{"formula": "LaAlSi", "sg": "P-6m2", "xc": "LDA", "lowest optical-branch frequency at the BZ center (negative for an imaginary mode) [1/cm]": 102.3}
{"formula": "ZrS2", "sg": "R-3m", "xc": "rVV10", "V/N [Å3/atom]": 23.6}
{"formula": "MgPtIn", "sg": "F-43m", "xc": "SOGGA", "lowest optical-branch frequency at the BZ center (negative for an imaginary mode) [1/cm]": 145.3}
{"formula": "In2Ga3AlNP5", "sg": "Cm", "xc": "AM05", "remark": "doubtful: it includes the strain energy of another functional's geometry", "mixing energy relative to In5AlNP5 and Ga5AlNP5 in the Cm structure [meV per atom]": -8.829}